Ru3Sr2BaO9 (No. 123), (100) biaxial strain, ε = +0.5%; DFT (PBEsol) (remark: doubtful); magnetic moment: 0.32 μB/atom